La2MnAlS6 [P4/mmm] by r2SCAN (remark: doubtful) -> DOS near E$_F$ (about ±0.2 eV) 0.077 states/eV per atom, electron spin polarization in an energy window around E$_F$ 71.32 %, highest spin moment of any atom 3.582 μ_B
TiMoC [I$\bar{4}$m2], (001) plane strained biaxially by +0.5% by PBE -> DOS near E$_F$ (about ±0.2 eV) 0.583 states/eV per atom, energy difference ΔE with respect to the unstrained lattice 0.741 meV atom⁻¹, mean in-plane stress σ$_∥$ (positive = tensile) 2.060 GPa